Simulation summary

[r2SCAN+rVV10] WCl5 on TiN(111) capped by 1 ML O in the N lattice sites of the next layer, non-dissociative adsorption, θ = 1.08 nm⁻² (remark: an idealized termination; at best metastable, as a reacted form is lower in r2SCAN+rVV10): slab deformation energy = 0.00 eV, deformation energy of the adsorbate = 0.00 eV, adsorbate-surface interaction energy relative to the deformed fragments = -0.50 eV, Ec^nl contribution to E_ads = -0.41 eV, ΔE_ZPE on adsorption = 0.01 eV, maximum harmonic frequency of the adsorbate = 417 1/cm
[r2SCAN+rVV10] acetylacetone (enol) adsorbed on Si(100)-(2×1), with one H on each dimer atom, coverage 0.85 per nm², intact (remark: at best metastable, as a reacted form is lower in r2SCAN+rVV10): slab deformation energy = 0.06 eV, deformation energy of the adsorbate = 0.02 eV, adsorbate-surface interaction energy relative to the deformed fragments = -0.48 eV, Ec^nl contribution to E_ads = -0.37 eV
[r2SCAN+rVV10] EtI adsorbed on amorphous SiO2 with 4.1 Si-CH3 per nm², non-dissociative adsorption, θ = 0.69 nm⁻² (remark: one small patch, and a learned potential made the glass): slab deformation energy = 0.03 eV, deformation energy of the adsorbate = 0.00 eV, adsorbate-surface interaction energy relative to the deformed fragments = -0.53 eV, Ec^nl contribution to E_ads = -0.35 eV
[r2SCAN+rVV10] Si2Cl6/fluorinated m-ZrO2(-111) (18.0 F nm⁻²), non-dissociative adsorption, θ = 0.75 nm⁻² (remark: the surface is metastable, as it has a lower form): slab deformation energy = 0.01 eV, deformation energy of the adsorbate = 0.02 eV, adsorbate-surface interaction energy relative to the deformed fragments = -0.57 eV, Ec^nl contribution to E_ads = -0.43 eV
[r2SCAN+rVV10] TiCl4 on an initially clean, non-crystalline Al2O3 surface, non-dissociative adsorption, θ = 0.90 nm⁻² (remark: one small patch, and a learned potential made the glass; at best metastable, as a reacted form is lower in r2SCAN+rVV10): slab deformation energy = 1.97 eV, deformation energy of the adsorbate = 2.70 eV, adsorbate-surface interaction energy relative to the deformed fragments = -7.17 eV, Ec^nl contribution to E_ads = -0.42 eV, ΔE_ZPE on adsorption = 0.04 eV, maximum harmonic frequency of the adsorbate = 577 1/cm
[r2SCAN+rVV10] O3 on the diamond (100) (2×1) reconstructed surface with each dimer atom capped by one H, non-dissociative adsorption, θ = 0.99 nm⁻² (remark: the gap nearly closes, so it's sensitive to the cell and method): slab deformation energy = 0.01 eV, deformation energy of the adsorbate = 0.03 eV, adsorbate-surface interaction energy relative to the deformed fragments = -0.47 eV, Ec^nl contribution to E_ads = -0.13 eV, ΔE_ZPE on adsorption = 0.01 eV, maximum harmonic frequency of the adsorbate = 1128 1/cm
[r2SCAN+rVV10] W(NtBu)2(NMe2)2 adsorbed on bare Ir(111), non-dissociative adsorption, θ = 0.63 nm⁻²: slab deformation energy = 0.63 eV, deformation energy of the adsorbate = 3.69 eV, adsorbate-surface interaction energy relative to the deformed fragments = -8.20 eV, Ec^nl contribution to E_ads = -1.77 eV
[r2SCAN+rVV10] hexafluoroacetylacetone (enol) adsorbed on Mo(110), with half a layer of O in threefold hollows (2×1), non-dissociative adsorption, θ = 0.89 nm⁻² (remark: at best metastable, as a reacted form is lower in r2SCAN+rVV10): slab deformation energy = 0.57 eV, deformation energy of the adsorbate = 4.01 eV, adsorbate-surface interaction energy relative to the deformed fragments = -6.18 eV, Ec^nl contribution to E_ads = -0.86 eV
[r2SCAN+rVV10] H2O on unterminated 4H-SiC(11-20), non-dissociative adsorption, θ = 0.93 nm⁻² (remark: the search probably missed a loosely bound state; at best metastable, as a reacted form is lower in r2SCAN+rVV10): slab deformation energy = 1.70 eV, deformation energy of the adsorbate = 0.07 eV, adsorbate-surface interaction energy relative to the deformed fragments = 0.09 eV, Ec^nl contribution to E_ads = -0.17 eV, ΔE_ZPE on adsorption = 0.12 eV, maximum harmonic frequency of the adsorbate = 3382 1/cm
[r2SCAN+rVV10] Cr(CO)6/fluorinated m-HfO2(-111) (18.3 F nm⁻²), non-dissociative adsorption, θ = 0.76 nm⁻² (remark: the surface is metastable, as it has a lower form; a bond of the surface opens): slab deformation energy = 0.32 eV, deformation energy of the adsorbate = 0.07 eV, adsorbate-surface interaction energy relative to the deformed fragments = -1.07 eV, Ec^nl contribution to E_ads = -0.45 eV
[r2SCAN+rVV10] Zr(NMe2)4 adsorbed on β-Si3N4(0001) with 6.0 F and 6.0 NH per nm², coverage 0.67 per nm², intact (remark: at best metastable, as a reacted form is lower in r2SCAN+rVV10): slab deformation energy = 0.03 eV, deformation energy of the adsorbate = 0.33 eV, adsorbate-surface interaction energy relative to the deformed fragments = -1.12 eV, Ec^nl contribution to E_ads = -0.73 eV
[r2SCAN+rVV10] HI adsorbed on the clean Cu(111) surface, non-dissociative adsorption, θ = 1.14 nm⁻² (remark: at best metastable, as a reacted form is lower in r2SCAN+rVV10): slab deformation energy = 0.02 eV, deformation energy of the adsorbate = 0.00 eV, adsorbate-surface interaction energy relative to the deformed fragments = -0.46 eV, Ec^nl contribution to E_ads = -0.23 eV, ΔE_ZPE on adsorption = 0.01 eV, maximum harmonic frequency of the adsorbate = 2174 1/cm